{"formula": "Rb₄WO₅", "sg": "C2, No. 5", "xc": "r²SCAN, for its lowest face", "γs [J/m²]": 0.30}
{"formula": "KCu₂S₂", "sg": "I4/mmm, No. 139", "xc": "PBEsol, for its lowest face", "γs [J/m²]": 0.33, "WF [eV]": 2.00}